DFT results

* YNbO4 in P2/c, no. 13, (001)-oriented surface, film thickness 10.5 Å: MACE-MPA-0 (machine-learned potential) surface energy σ 0.84 J/m²